a SrTiO3/BaTiO3 superlattice (perovskite structure, (110) orientation) (1 and 3 cation planes in turn, stress-free) was studied in HSE06 on r2SCAN+rVV10 geometries (remark: not checked against measurements), where its energy relative to 0.25 perovskite SrTiO3 + 0.75 perovskite BaTiO3 equals 18.8 meV per formula unit.